Simulation summary

Cd3Se2Te (Pmm2, #25), at the lattice parameters of Hg3Se2Te
functional: M05
theoretical band gap: 2.32 eV

W2TiCN2 (P3m1, #156)
functional: BEEF-vdW
theoretical band gap: 0.00 eV

chalcopyrite AgAlSe2 (I-42d), -1% uniaxial strain along [100]
functional: HSE06 hybrid DFT
theoretical band gap: 2.32 eV
measured: unstrained AgAlSe2 (chalcopyrite, I-42d): band gap 2.55 eV

LiNaRb2Br4 (P4mm, #99)
functional: HSE06 hybrid DFT
theoretical band gap: 4.62 eV

PdCaBa (P2_1/m, #11)
functional: HSE06 hybrid DFT
theoretical band gap: 0.00 eV

InZnMoF6 (P312, #149)
functional: HISS
theoretical band gap: 4.47 eV

Ca2SrSSe2 (Immm, #71), (001) plane strained biaxially by -3.6%
functional: HSE06 hybrid DFT
theoretical band gap: 2.71 eV

AgLa5S8 (I-4, #82)
functional: B1WC
theoretical band gap: 2.50 eV